Calculated properties

formula	case	theory	remark	result
atomic F on the Ir(111) surface	1.7 F atoms/nm², most stable site	r2SCAN+rVV10 on rescaled rev-vdW-DF2 geometries	the same calculation in rev-vdW-DF2 missed its lab check on pure metals	adsorption energy (F taken from gaseous HF minus ½ H2, negative if exothermic) 0.16 eV
atomic B on the Al/Sc-terminated Al3Sc(111) surface	1.1 B atoms/nm², most stable site	rev-vdW-DF2	this method missed its lab check on pure metals	B adsorbate formation energy relative to BH₃(g) less 3/2 H₂(g) (negative means exothermic) -0.37 eV